formula & space group & system & theory & result \\
\hline
SnZnNa$_{2}$O$_{4}$ & P2/m, No. 10 & - & hybrid DFT (HSE06) & calculated band gap 3.44 eV \\
VTi$_{2}$O$_{4}$ & P$\bar{1}$, No. 2 & - & r2SCAN+U & shear modulus 37 GPa; Young's modulus 103 GPa \\
CaSiO$_{3}$ & Imma, No. 74 & (121) slab & DFT (r2SCAN) & surface energy 0.83 J/m² \\
In$_{4}$Sb$_{3}$P & Pmm2, No. 25 & - & r2SCAN+rVV10 & energy of the cheapest swap of two unlike atoms 1.66 eV \\